PBEsol ΔSCF on r2SCAN+rVV10 geometries gives a surface Ni atom (bonded to 4 Si, and to C and Al of the adsorbate; 0.3 Å above the adsorbate-free surface's top heavy atom) beside intact adsorbed AlMe2(OiPr) on bare NiSi(010), in the setting Pnma, whose b is the shortest axis (coverage 0.44 per nm²) (remark: its lab check passed, but had no case like this; the thin slab distorts; the surface is metastable, as it has a lower form; its calibration, in a metal, may not carry over; at best metastable, as a reacted form is lower) an EB(Ni 2p3/2) (EF = 0, calibrated to one experimental line) of 852.88 eV.